Simulation summary

Task: estimate the optB86b-vdW result for Fe3Co2Mn [P-3m1].
Answer: magnetic moment 2.08 μB/atom

Q: What does r2SCAN meta-GGA give for RhCuAl2 [No. 99]?
A: The volume is 13.6 Å³/atom.

Q: What does DFT (PBEsol) give for Li2TiF6 [No. 136] (-4.5% (001) biaxial strain)?
A: The strain normal to the (001) plane is 2.901 %.

Task: estimate the DFT (PBEsol) result for Sn2GeSiO8 [Cmm2].
Answer: hole mass (harmonic mean over directions) 1.480 m_e

Task: estimate the AM05 result for CoAl3 [No. 221] (+3% uniaxial strain parallel to [111]) (remark: without LO-TO splitting).
Answer: highest zone-center phonon 431 cm-1

Task: estimate the vdW-DF result for YSc3AlN5 [No. 8].
Answer: volume 12.0 Å³/atom

Q: What does RPBE give for Lu2CdS4 [No. 227] (remark: doubtful: it includes the strain energy of another functional's geometry)?
A: The formation energy is -1.57 eV/atom.

Task: estimate the revPBE result for Fe4Pd2AlBi [No. 160].
Answer: magnetic moment 1.39 μB/atom

Task: estimate the GLLB-SC result for ordered Sn0.5Ge0.5O [No. 129].
Answer: calculated band gap 1.64 eV

Q: What does PBE+D3(BJ) give for CuAuBr2 [P3m1]?
A: The volume is 22.9 Å³/atom.

Q: What does DFT (PBE) give for Gd2CuO4 [No. 139] (-0.5% uniaxial strain parallel to [001])?
A: The magnetic moment is 2.00 μB/atom.

Q: What does DFT (PBE) give for Hf2PdH2 [No. 139] (+3% (001) biaxial strain)?
A: The lattice constant a is 3.302 Å, the lattice constant c is 11.72 Å, the density is 12.10 g/cm³, the mean distance to the nearest neighbour is 2.239 Å, the shortest distance from Hf to its first shell of neighbours is 2.083 Å and the longest distance from Hf to its first shell of neighbours is 2.083 Å.